compound & space group & functional & remark & result \\
\hline
Ge-doped GaAs (1.1×10¹⁵ cm⁻³) under +0.27% strain & - & VASP (r2SCAN) & the next with an even envelope & spacing to the next energy level 11.1 meV \\
KHS & I4/m & r2SCAN+rVV10 & - & computed band gap E$_g$ 3.96 eV \\
Al-doped 4H-SiC (10^18.3 cm⁻³) grown at 1700 °C with an anion share of 1 & - & HSE06 defect energies in mass action & in holes, at the solubility limit & log10 of the doping limit in cm⁻³ 18.47 \\
AlGaN of 33% aluminum composition grown at 1200 °C and Δμ(N) = −1 eV with 10^19.3 silicon atoms per cm³ & - & HSE (32% exact exchange) defect energies with charge neutrality & the most electrons that any dose of the donor gives & log10 of the doping limit in cm⁻³ 19.68 \\